Simulation summary

We ran r²SCAN+rVV10 on the band of the Si-O stretch of OH bonded to Si (the 2nd highest in wavenumber of 3 such; one mode per cell) at the reacting site after the step O-SiHCl2* + H2O → O-SiHCl(OH)* + HCl (earlier: SiHCl3 binds at O-H and loses Cl as HCl) on OH-terminated amorphous SiO2 (4.1 OH nm⁻²) (1.5 nm² supercell) (remark: not checked against measurements; one small patch, and a learned potential made the glass; the product may have lower forms) and found that its infrared intensity per cell for polarization perpendicular to the surface is 42 km/mol.